At the r²SCAN+rVV10 level, the ligand transfer O* + CF4 → O-CF3* + F*, which hands F to a top Al atom (originally bonded to 3 O) on bare amorphous Al2O3 (1.11 nm² cell) (remark: one patch of a glass that a learned potential made) shows a product-state length of the new F-Al bond of 1.65 angstrom and a product-state length of the new C-O bond of 1.33 angstrom.